| Crystal | Symmetry | Functional | Calculated E_gap [eV] |
|---|---|---|---|
| η-Nb3Fe3N | Fd-3m | r²SCAN | 0.00 |